Computed values

compound	case	method	remark	¹⁷O quadrupole coupling C_Q (eQV_zz/h) [MHz]
a-InGaZnO4	O atom (bonded to 2 In, 1 Ga and 1 Zn at 1.89 to 2.29 Å), pristine structure from quench run 7	LAK on r²SCAN geometries	such values missed their lab check; a learned potential made the glass	2.79